Calculations on YScAg2 in Fm-3m with DFT (r2SCAN) yield a density of 6.615 g/cc, an average nearest-neighbor distance of 3.055 Å, a lattice constant a of 7.054 Å and a mean Ag-site bond distance (CN = 8) of 3.055 Å.
With r²SCAN+SOC, we obtain for tetragonal Sr-Rh-Ga compound SrRhGa in P4/nmm (+1.5% biaxial strain in the (001) plane) a cell volume per atom of 24.3 Å^3/atom.
With DFT (r2SCAN), we obtain for rhombohedral Ca-Pd-Au compound Ca2Pd3Au in R-3m a ρ_0λ along c of 13.75 10⁻¹⁶ Ω m².
Calculations on trigonal barium molybdenum bismuth oxide (BaMoBiO6) in P312 with DFT (PBEsol) (remark: without LO-TO splitting) yield a top zone-centre optical mode of 693 cm⁻¹.
Calculations on tetragonal AgGaS2 with BEEF-vdW yield a lowest Γ-point phonon frequency excluding acoustic modes (imaginary reported as negative) of 36.64 cm⁻¹.
With DFT (r2SCAN), we obtain for SrCaAuGa in R3m a phonon contribution to the basal-plane electrical resistivity at 300 K of 27.14 micro-ohm cm, a phonon resistivity ρ_ph parallel to c at T = 300 K of 42.25 micro-ohm cm, an electron-phonon coupling parameter of 0.389 and an electron MFP at 300 K of 6.710 nm.
Calculations on TaAu in P4/nmm with DFT (r2SCAN) yield a formation energy of -0.08 eV/atom.
Calculations on rhombohedral palladium platinum bromide (PdPtBr6) in R-3 with DFT (r2SCAN) (remark: doubtful: a missing or small moment may come from starting with too little spin, or none) yield a formation energy of -0.41 eV/atom.